DFT results

## triclinic Sr4Hf3TiO12 (strontium hafnium titanium oxide) (P-1), point defect N(O) (site 5 of 6), on 1 of 24 sublattice sites
DFT (PBEsol) results
net spin magnetic moment per cell: 1 μ_B
maximum local spin moment: 0.622 μ_B

## tetragonal Hf2FePtSb2 (hafnium iron platinum antimonide) (I-42d), neutral point defect Pt(Sb), 24-atom supercell
DFT (r2SCAN) results
net spin magnetic moment per cell: 3 μ_B
maximum local spin moment: 1.969 μ_B

## rhombohedral KNaHg2Br6 (potassium sodium mercury bromide) (R-3), neutral point defect V(Br), 40-atom supercell
DFT (r2SCAN) results
net spin magnetic moment per cell: 1 μ_B
maximum local spin moment: 0.394 μ_B

## InAlTe3 (Cc), Cd substituting for Al, 1 in 6
DFT (LDA) results
remark: doubtful
net spin magnetic moment per cell: 0.012 μ_B
maximum local spin moment: 0.003 μ_B

## delafossite CuGaO2 (R-3m), Te substituting for Cu, 14.3% Te
mBJ results
net spin magnetic moment per cell: 1 μ_B
maximum local spin moment: 0.168 μ_B

## wolframite-type MgWO4 (P2/c), point defect Hf(W), on 1 of 8 sublattice sites
DFT (PBEsol) results
net spin magnetic moment per cell: 2 μ_B
maximum local spin moment: 0.440 μ_B

## trigonal Cs2NaVI6 (cesium sodium vanadium iodide) (P-3m1), neutral point defect Cs(i), 30-atom supercell
HISS results
net spin magnetic moment per cell: 7 μ_B
maximum local spin moment: 2.788 μ_B

## thortveitite-type Lu2Si2O7, point defect Mo(Si), on 1 of 6 sublattice sites
DFT (r2SCAN) results
net spin magnetic moment per cell: 2 μ_B
maximum local spin moment: 1.081 μ_B